Calculated properties

At the DFT-r2SCAN level, CsRbPdBiAs (Amm2) (remark: doubtful: it includes the strain energy of another functional's geometry) shows a Cs₂PdBiAs–Rb₂PdBiAs mixing energy (Amm2 endmembers as reference) of -1.574 meV atom⁻¹.